Relaxed structures from a DFT study of C on Ga's site at the Ga core of the Frank partial of vacancy type in GaAs (F-43m)

They can include metastable forms and reference structures, such as a clean host or a free molecule. Learned potentials proposed many of the starting structures, and made any amorphous part.

The defect in the dipole's cell (As308CGa307, charge +1), relaxed in r2SCAN with forces of up to 0.17 eV/Å left:
616
Lattice="21.3215 -21.2769 -1.8854 20.0624 21.2769 1.9412 0 0 16.0337" pbc="T T T"
As 23.971 -11.872 0.043
Ga 26.289 -11.035 0.016
As 26.294 -8.578 0.014
Ga 21.69 -7.764 0.04
Ga 28.542 -7.611 -0.022
Ga 7.869 -6.651 0.049
As 21.69 -5.32 0.033
As 28.532 -5.207 -0.036
Ga 23.983 -4.548 0.01
As 7.918 -4.179 0.034
Ga 30.559 -3.844 -0.017
Ga 10.28 -3.625 -0.032
Ga 3.36 -2.959 0.034
As 24.02 -2.118 -0.022
Ga 26.269 -1.267 -0.02
As 3.503 -0.473 0.045
As 19.113 -18.345 0.102
Ga 21.5 -17.579 0.099
As 21.586 -15.117 0.074
Ga 23.943 -14.335 0.057
Ga 16.933 -14.126 0.085
As 16.991 -11.657 0.073
Ga 19.338 -10.962 0.063
Ga 12.43 -10.419 0.085
As 19.37 -8.51 0.056
As 12.446 -7.962 0.092
Ga 14.812 -7.398 0.059
As 33.048 -7.392 0.053
Ga 35.275 -6.25 0.051
As 14.845 -4.964 0.058
Ga 17.188 -4.329 0.06
As 35.288 -3.731 0.052
Ga 37.648 -2.852 0.06
As 17.242 -1.908 0.085
Ga 19.556 -1.172 0.064
Ga 12.699 -0.595 0.091
As 37.721 -0.357 0.061
Ga 29.516 -1.697 0.154
As 12.592 1.739 0.863
As 27.633 -1.982 1.85
Ga 9.469 7.589 1.781
Ga 27.378 -4.391 1.93
As 7.361 6.195 1.934
As 14.086 7.676 1.919
As 9.533 10.053 1.867
As 16.306 11.035 1.947
Ga 11.673 11.383 1.919
Ga 27.461 -14.276 2.03
As 27.477 -11.768 2.031
Ga 22.815 -11.044 2.049
Ga 29.685 -10.596 2.005
As 22.839 -8.588 2.041
As 29.769 -8.122 2.009
Ga 25.146 -7.766 2.017
As 25.132 -5.32 2.007
Ga 20.608 -4.456 2.047
As 4.51 -3.841 2.036
Ga 6.899 -3.172 2.036
Ga 34.066 -2.929 2.047
Ga 23.007 -1.253 2.033
As 7.176 -0.655 2.022
Ga 4.818 0.318 2.023
As 22.988 1.173 2.041
Ga 25.294 1.944 2.01
As 4.972 2.822 2.011
Ga 7.377 3.613 2.015
As 25.305 4.348 2.03
As 18.531 4.527 2.039
Ga 20.819 5.305 2.023
As 34.634 6.474 2.027
As 27.732 7.319 2.029
As 20.843 7.743 1.993
Ga 30.105 7.84 2.024
Ga 23.159 8.473 2.003
Ga 16.335 8.594 1.959
As 30.126 10.299 2.01
As 23.19 10.916 1.987
Ga 25.532 11.59 1.998
Ga 18.614 11.868 1.965
As 25.567 14.04 1.984
As 18.64 14.324 1.957
Ga 20.982 15.102 1.97
As 21.051 17.562 1.963
As 22.686 -18.405 2.107
Ga 17.949 -17.493 2.106
As 25.122 -15.14 2.065
As 18.064 -15.017 2.088
Ga 20.426 -14.278 2.08
As 20.479 -11.816 2.066
As 13.545 -11.357 2.078
Ga 15.896 -10.729 2.076
As 15.921 -8.276 2.073
As 8.961 -7.582 2.06
Ga 18.267 -7.627 2.062
Ga 11.309 -6.975 2.066
Ga 31.858 -6.677 2.057
As 18.294 -5.188 2.064
As 11.324 -4.49 2.069
Ga 13.731 -4.117 2.063
As 31.836 -4.127 2.062
As 20.696 -2.02 2.06
As 13.702 -1.72 2.071
Ga 16.076 -1.07 2.074
As 34.102 -0.336 2.065
Ga 38.961 0.454 2.062
Ga 31.848 0.794 2.127
As 16.247 1.323 2.084
Ga 18.514 2.098 2.054
As 32.127 3.34 2.099
Ga 34.511 3.977 2.054
Ga 27.659 4.879 2.056
Ga 13.986 5.28 2.12
As 11.563 4.761 2.533
As 12.737 1.503 3.379
As 10.846 6.903 3.655
As 28.56 -5.065 3.938
Ga 26.48 -1.222 3.881
Ga 12.891 8.304 3.901
As 12.886 10.741 3.92
As 15.149 14.261 3.944
Ga 26.288 -11 4.034
As 26.311 -8.525 4.026
As 12.448 -7.952 4.047
Ga 21.709 -7.752 4.049
Ga 28.545 -7.493 3.996
As 33.062 -7.416 4.031
As 21.725 -5.305 4.046
Ga 24.026 -4.532 4.027
Ga 30.477 -3.506 4.018
Ga 3.361 -2.962 4.032
As 24.188 -2.102 4.033
Ga 19.553 -1.166 4.043
As 3.508 -0.477 4.003
Ga 1.171 0.398 4.001
As 26.405 1.144 4.044
Ga 21.849 2.022 4.035
Ga 15.032 2.122 4.019
As 8.553 2.616 4.043
Ga 3.755 3.657 3.997
As 21.909 4.452 4.035
Ga 24.218 5.178 4.046
Ga 17.425 5.354 4.04
As 31.21 6.906 4.035
Ga 33.574 7.457 4.031
As 24.274 7.608 4.007
As 17.436 7.786 3.983
Ga 26.617 8.252 4.001
Ga 19.733 8.588 3.997
As 26.646 10.688 3.997
As 19.75 11.035 3.976
Ga 29.019 11.233 4.01
Ga 15.133 11.785 3.951
Ga 22.078 11.793 3.987
As 22.124 14.249 3.976
Ga 24.479 14.961 3.988
Ga 17.47 15.131 3.958
As 17.509 17.599 3.954
Ga 19.879 18.399 3.962
As 19.977 20.876 3.955
As 19.118 -18.341 4.114
Ga 21.505 -17.577 4.113
As 21.59 -15.111 4.086
Ga 23.946 -14.326 4.072
Ga 16.943 -14.117 4.09
As 23.975 -11.855 4.055
As 17.001 -11.65 4.078
Ga 19.348 -10.951 4.071
Ga 12.436 -10.408 4.066
As 19.385 -8.499 4.064
Ga 14.811 -7.378 4.082
Ga 7.861 -6.647 4.064
Ga 35.28 -6.246 4.059
As 14.836 -4.939 4.089
Ga 17.185 -4.325 4.067
As 7.902 -4.172 4.065
As 35.282 -3.727 4.055
Ga 37.645 -2.853 4.069
As 17.241 -1.905 4.058
Ga 12.703 -0.784 4.129
As 37.723 -0.357 4.067
Ga 8.248 0.111 4.147
Ga 35.381 0.514 4.058
As 19.553 1.264 4.083
As 35.629 3.034 4.053
As 28.766 3.988 4.06
Ga 31.13 4.449 4.065
As 15.162 4.517 4.08
Ga 10.269 -3.649 4.175
As 30.433 0.055 4.2
Ga 11.023 3.101 4.245
C 29.727 -1.711 4.546
As 10.35 -1.228 4.812
Ga 28.623 1.691 4.883
As 28.225 -1.815 5.779
Ga 9.556 7.345 5.779
As 9.598 9.902 5.82
Ga 29.71 -10.64 5.937
Ga 27.513 -4.26 5.945
As 7.349 6.157 5.894
As 13.989 7.545 5.932
Ga 11.675 11.35 5.916
Ga 27.495 -14.299 6.039
As 27.489 -11.786 6.023
As 29.765 -8.15 5.979
Ga 25.179 -7.706 6.029
Ga 31.855 -6.722 6.008
As 25.225 -5.233 6.023
Ga 20.605 -4.462 6.045
As 31.845 -4.164 5.996
As 4.474 -3.856 6.045
As 20.673 -2.028 6.046
Ga 22.983 -1.248 5.996
Ga 4.67 0.338 6.032
As 22.925 1.169 6.043
Ga 25.202 1.888 6.026
As 4.955 2.823 6
As 32.148 3.36 6.049
Ga 7.377 3.605 6.015
As 25.347 4.315 6.029
Ga 27.688 4.995 6.021
Ga 20.801 5.294 6.039
As 34.645 6.486 6.039
As 27.719 7.402 6.015
As 20.856 7.734 5.998
Ga 30.109 7.857 6.032
Ga 16.248 8.526 5.977
Ga 23.169 8.474 6.005
As 30.133 10.312 6.017
As 23.191 10.915 5.993
As 16.283 10.989 5.959
Ga 25.537 11.571 6.004
Ga 18.594 11.846 5.975
As 25.566 14.026 5.995
As 18.632 14.308 5.965
Ga 20.975 15.094 5.976
As 21.049 17.557 5.966
As 22.698 -18.403 6.12
Ga 17.949 -17.484 6.114
As 25.14 -15.14 6.072
As 18.069 -15.006 6.097
Ga 20.43 -14.266 6.087
As 20.49 -11.8 6.074
As 13.538 -11.329 6.084
Ga 22.826 -11.02 6.058
Ga 15.899 -10.736 6.081
As 22.867 -8.554 6.051
As 15.925 -8.29 6.074
As 8.975 -7.588 6.065
Ga 18.268 -7.629 6.067
Ga 11.359 -7.102 6.078
As 18.291 -5.192 6.067
As 11.41 -4.673 6.082
Ga 13.743 -4.014 6.095
Ga 6.84 -3.174 6.066
Ga 34.071 -2.935 6.059
As 13.851 -1.568 6.135
Ga 16.197 -1.028 6.076
As 6.926 -0.64 6.083
As 34.151 -0.339 6.073
Ga 38.974 0.455 6.07
Ga 31.949 0.818 6.145
As 16.047 1.376 6.125
Ga 18.378 2.115 6.07
Ga 34.529 3.994 6.052
As 18.501 4.54 6.065
Ga 13.891 5.094 6.066
As 12.105 3.448 6.377
As 10.38 -1.193 7.339
Ga 28.653 1.795 7.354
As 10.704 6.879 7.834
Ga 12.824 8.226 7.928
As 12.869 10.694 7.923
As 15.145 14.253 7.95
Ga 26.29 -11.026 8.031
As 26.292 -8.563 8.029
Ga 28.528 -7.579 7.996
As 33.054 -7.398 8.018
As 21.717 -5.308 8.048
As 28.512 -5.161 7.981
Ga 24.025 -4.568 8.032
Ga 30.569 -3.858 8.039
Ga 10.279 -3.625 7.984
As 24.045 -2.127 8.032
Ga 8.335 0.206 7.962
Ga 1.17 0.4 8.04
As 26.399 1.163 8.033
As 19.556 1.26 8.044
As 8.587 2.826 8.042
Ga 3.775 3.657 8.005
As 28.736 4.101 8.043
Ga 31.127 4.447 8.049
As 21.919 4.45 8.036
Ga 24.225 5.181 8.013
As 31.217 6.91 8.034
Ga 33.575 7.481 8.036
As 24.272 7.609 8.013
As 17.445 7.786 7.978
Ga 26.618 8.242 8.034
Ga 19.74 8.586 7.99
As 26.645 10.679 8.015
As 19.751 11.032 7.981
Ga 29.014 11.231 8.018
Ga 15.113 11.769 7.954
Ga 22.077 11.788 7.993
As 22.116 14.243 7.983
Ga 24.466 14.95 7.992
Ga 17.47 15.129 7.965
As 17.513 17.6 7.96
Ga 19.887 18.402 7.969
As 20.004 20.88 7.963
As 19.114 -18.34 8.12
Ga 21.501 -17.575 8.115
As 21.589 -15.112 8.091
Ga 23.945 -14.33 8.073
Ga 16.955 -14.1 8.102
As 23.973 -11.864 8.059
As 17.007 -11.636 8.089
Ga 19.352 -10.947 8.078
Ga 12.433 -10.413 8.101
As 19.383 -8.497 8.071
As 12.448 -7.958 8.108
Ga 21.706 -7.754 8.055
Ga 14.815 -7.394 8.074
Ga 7.87 -6.653 8.065
Ga 35.279 -6.244 8.063
As 14.846 -4.961 8.072
Ga 17.19 -4.326 8.072
As 7.918 -4.181 8.05
As 35.286 -3.724 8.065
Ga 3.361 -2.96 8.051
Ga 37.649 -2.849 8.074
As 17.242 -1.906 8.091
Ga 29.507 -1.681 8.134
Ga 19.556 -1.169 8.06
Ga 12.696 -0.594 8.104
As 3.503 -0.473 8.062
As 37.723 -0.353 8.076
As 30.563 0.475 8.143
Ga 35.381 0.526 8.093
Ga 21.849 2.02 8.053
As 35.627 3.048 8.063
As 15.103 4.533 8.11
Ga 17.38 5.357 8.074
Ga 14.943 2.128 8.224
Ga 10.726 4.367 8.154
Ga 26.173 -1.14 8.446
As 12.591 1.74 8.88
Ga 9.469 7.589 9.789
As 7.361 6.195 9.946
As 14.088 7.674 9.932
As 9.529 10.055 9.872
Ga 11.673 11.372 9.908
Ga 27.461 -14.281 10.042
As 27.474 -11.775 10.043
Ga 29.683 -10.604 10.012
As 29.756 -8.134 10.018
Ga 25.149 -7.774 10.042
Ga 31.888 -6.766 10.044
As 25.143 -5.321 10.046
Ga 27.397 -4.408 10.002
As 31.899 -4.243 10.043
As 7.177 -0.656 10.039
Ga 4.819 0.317 10.039
As 4.972 2.821 10.027
Ga 7.377 3.612 10.03
As 25.3 4.366 10.046
Ga 20.818 5.308 10.038
As 34.66 6.517 10.044
As 27.729 7.347 10.036
As 20.844 7.744 10.008
Ga 30.109 7.846 10.04
Ga 23.161 8.475 10.014
Ga 16.337 8.592 9.976
As 30.129 10.304 10.025
As 23.191 10.917 10.001
As 16.308 11.033 9.963
Ga 25.534 11.588 10.008
Ga 18.616 11.867 9.981
As 25.568 14.038 9.998
As 18.642 14.323 9.973
Ga 20.984 15.102 9.986
As 21.052 17.562 9.979
As 22.685 -18.405 10.124
Ga 17.948 -17.488 10.125
As 25.121 -15.142 10.08
As 18.068 -15.011 10.106
Ga 20.429 -14.276 10.097
As 20.481 -11.813 10.082
As 13.551 -11.343 10.095
Ga 22.817 -11.044 10.067
Ga 15.902 -10.72 10.093
As 22.84 -8.586 10.06
As 15.924 -8.27 10.089
As 8.963 -7.583 10.078
Ga 18.27 -7.624 10.077
Ga 11.31 -6.974 10.083
As 18.294 -5.186 10.075
As 11.324 -4.489 10.085
Ga 20.609 -4.459 10.058
Ga 13.73 -4.117 10.078
As 4.511 -3.843 10.052
Ga 6.899 -3.173 10.053
Ga 34.076 -2.922 10.069
As 20.657 -2.02 10.065
As 27.749 -1.978 10.071
As 13.697 -1.719 10.083
Ga 22.948 -1.241 10.066
Ga 16.07 -1.069 10.081
As 34.093 -0.301 10.086
Ga 38.963 0.458 10.08
Ga 31.921 1 10.129
As 22.976 1.183 10.057
As 16.244 1.324 10.1
Ga 25.28 1.966 10.07
Ga 18.509 2.1 10.069
As 32.171 3.475 10.082
Ga 34.555 4.035 10.066
As 18.531 4.528 10.054
Ga 27.649 4.918 10.065
Ga 13.987 5.278 10.136
As 11.563 4.761 10.547
As 12.737 1.504 11.397
As 10.844 6.904 11.668
Ga 12.888 8.305 11.909
As 12.882 10.744 11.922
As 26.284 -8.578 12.049
Ga 28.516 -7.581 12.024
As 33.076 -7.447 12.046
As 28.501 -5.182 12.013
Ga 30.555 -3.876 12.032
Ga 3.361 -2.964 12.048
As 24.075 -2.113 12.048
As 3.508 -0.478 12.019
Ga 1.171 0.397 12.018
Ga 15.031 2.124 12.038
Ga 3.753 3.655 12.013
As 24.272 7.621 12.022
As 17.436 7.785 12.001
Ga 26.615 8.266 12.019
Ga 19.734 8.587 12.015
As 26.647 10.698 12.012
As 19.75 11.034 11.993
Ga 29.022 11.232 12.029
Ga 15.132 11.784 11.963
Ga 22.079 11.791 12.003
As 22.125 14.248 11.993
As 15.15 14.26 11.954
Ga 24.48 14.958 12.004
Ga 17.472 15.132 11.973
As 17.51 17.601 11.967
Ga 19.88 18.399 11.977
As 19.977 20.877 11.971
As 19.112 -18.344 12.132
Ga 21.5 -17.583 12.13
As 21.584 -15.119 12.104
Ga 23.94 -14.341 12.089
Ga 16.948 -14.11 12.107
As 23.963 -11.875 12.074
As 17.002 -11.646 12.095
Ga 19.347 -10.953 12.087
Ga 26.277 -11.039 12.051
Ga 12.438 -10.405 12.086
As 19.377 -8.503 12.08
As 12.448 -7.949 12.065
Ga 21.699 -7.76 12.067
Ga 14.811 -7.378 12.1
Ga 7.862 -6.647 12.081
Ga 35.283 -6.255 12.071
As 21.703 -5.314 12.063
As 14.834 -4.94 12.104
Ga 24 -4.549 12.052
Ga 17.182 -4.327 12.081
As 7.903 -4.172 12.082
As 35.294 -3.73 12.068
Ga 37.652 -2.848 12.084
As 17.219 -1.906 12.069
Ga 19.521 -1.161 12.056
Ga 26.333 -1.23 12.11
Ga 12.705 -0.784 12.147
As 37.724 -0.353 12.083
As 30.556 0.499 12.123
Ga 35.381 0.522 12.082
As 26.404 1.148 12.062
As 19.546 1.268 12.098
Ga 21.841 2.028 12.062
As 8.553 2.616 12.059
As 35.627 3.05 12.073
As 28.741 4.102 12.086
As 15.162 4.519 12.099
As 21.906 4.458 12.051
Ga 31.127 4.474 12.096
Ga 24.211 5.196 12.067
Ga 17.427 5.352 12.058
As 31.217 6.927 12.057
Ga 33.581 7.475 12.051
Ga 10.27 -3.649 12.193
Ga 29.569 -1.69 12.216
Ga 8.249 0.111 12.163
Ga 11.023 3.103 12.262
As 10.352 -1.228 12.831
Ga 28.618 1.816 12.853
Ga 9.555 7.34 13.793
As 9.596 9.893 13.83
As 7.348 6.154 13.909
As 13.982 7.555 13.95
Ga 11.681 11.329 13.931
As 27.491 -11.8 14.042
Ga 29.718 -10.662 13.959
As 29.781 -8.184 13.997
Ga 31.894 -6.77 14.045
As 25.146 -5.313 14.049
Ga 27.404 -4.383 14.018
As 31.903 -4.257 14.037
As 27.718 -1.953 14.04
Ga 22.908 -1.254 14.032
Ga 4.67 0.338 14.048
Ga 25.208 1.918 14.048
As 4.955 2.822 14.016
Ga 7.376 3.603 14.031
As 25.336 4.341 14.047
As 27.714 7.444 14.046
As 20.857 7.735 14.017
Ga 16.246 8.527 13.993
Ga 23.169 8.477 14.027
As 30.137 10.313 14.04
As 23.192 10.917 14.012
As 16.279 10.989 13.975
Ga 25.538 11.571 14.025
Ga 18.592 11.846 13.992
As 25.567 14.026 14.014
As 18.629 14.308 13.982
Ga 20.974 15.093 13.992
As 21.049 17.556 13.983
As 22.697 -18.406 14.136
Ga 17.939 -17.493 14.134
As 25.139 -15.146 14.089
As 18.06 -15.016 14.115
Ga 20.421 -14.279 14.106
Ga 27.495 -14.307 14.058
As 20.476 -11.816 14.092
As 13.533 -11.337 14.103
Ga 22.81 -11.045 14.078
Ga 15.893 -10.743 14.1
As 22.837 -8.587 14.07
As 15.918 -8.297 14.092
Ga 25.145 -7.764 14.052
As 8.976 -7.587 14.084
Ga 18.26 -7.636 14.086
Ga 11.359 -7.102 14.097
As 18.277 -5.2 14.083
As 11.411 -4.672 14.1
Ga 20.586 -4.465 14.066
Ga 13.745 -4.015 14.113
As 4.474 -3.856 14.062
Ga 6.84 -3.173 14.083
Ga 34.086 -2.946 14.072
As 20.615 -2.029 14.059
Ga 16.198 -1.028 14.1
As 6.927 -0.64 14.1
As 34.138 -0.337 14.087
Ga 38.972 0.453 14.088
Ga 31.955 0.878 14.124
As 22.929 1.171 14.053
As 16.047 1.376 14.145
Ga 18.379 2.114 14.092
As 32.162 3.405 14.091
Ga 34.535 4.019 14.076
As 18.502 4.539 14.085
Ga 27.669 5.05 14.062
Ga 13.889 5.101 14.083
Ga 20.803 5.294 14.06
As 34.653 6.503 14.058
Ga 30.112 7.857 14.061
As 13.851 -1.569 14.156
As 12.104 3.455 14.395
Ga 28.59 1.8 15.327
As 10.381 -1.193 15.358
As 10.701 6.885 15.853
Ga 8.335 0.207 15.979
As 26.365 1.119 16.029
Ga 3.773 3.654 16.022
As 28.724 4.096 16.05
Ga 24.224 5.185 16.038
As 24.271 7.613 16.038
As 17.443 7.787 15.995
Ga 12.82 8.232 15.951
Ga 19.738 8.586 16.009
As 12.861 10.701 15.955
As 26.644 10.684 16.043
As 19.749 11.032 15.998
Ga 29.014 11.233 16.038
Ga 15.109 11.768 15.971
Ga 22.076 11.788 16.012
As 22.115 14.243 16.001
As 15.142 14.252 15.969
Ga 24.465 14.95 16.01
Ga 17.467 15.129 15.983
As 17.513 17.6 15.977
Ga 19.887 18.401 15.986
As 20.004 20.879 15.979
Ga 1.169 0.398 16.058
As 30.52 0.482 16.109
Ga 35.375 0.514 16.089
As 19.562 1.259 16.065
Ga 21.859 2.015 16.066
As 8.586 2.828 16.06
As 35.618 3.036 16.079
As 21.92 4.447 16.058
Ga 31.119 4.415 16.1
As 15.102 4.536 16.127
Ga 17.38 5.357 16.093
As 31.213 6.887 16.067
Ga 33.566 7.472 16.058
Ga 26.615 8.248 16.072
Ga 14.944 2.13 16.242
Ga 10.724 4.372 16.173
